First-principles data

Rh₆Ga₂B in Fm3̄m | r²SCAN | V/N 13 A^3/atom
UHSeI in R3m | r2SCAN+rVV10 | V/N 24 A^3/atom